Simulation summary

IrRhZnAl (F4̄3m, #216) by r2SCAN meta-GGA (remark: doubtful) => DOS within ~0.4 eV of EF 0.278 states/eV per atom
Ca₂ZnO₃ (P3̄m1, #164) by RPA@r2SCAN (remark: doubtful: it includes the strain energy of another functional's geometry) => heat of formation -2.7 eV atom⁻¹
VHfS₄ (I4̄, #82), no spin by RPA@PBEsol (remark: doubtful: it includes the strain energy of another functional's geometry) => relative energy vs. FM start 133.4 meV per V atom
VIrCoGe (P4mm, #99) by DFT-LDA => mean atomic volume 13 Å3/atom
Si₂SO₃ (C2, #5), C2 order with 38% unlike pairs by HSE06 hybrid DFT => heat of formation -2.4 eV atom⁻¹
CdHg2Zn2Se5 (R3m) by DFT (PBEsol) => bulk modulus K 55 GPa
CeAuOS (Cmme, #67) by PBEsol+SOC (remark: doubtful: the run may have ended in a false, metastable or unconverged electronic or spin state) => net spin moment 0.2 μB per atom
orthorhombic silicon disulfide, +2% uniaxial strain along [001] by rev-vdW-DF2 (remark: doubtful: it relaxed to a cell whose proportions differ from the given one's by over 8%) => elastic strain energy 3.537 meV/atom, longitudinal stress in uniaxial tension (+) or compression (−) 2.515 GPa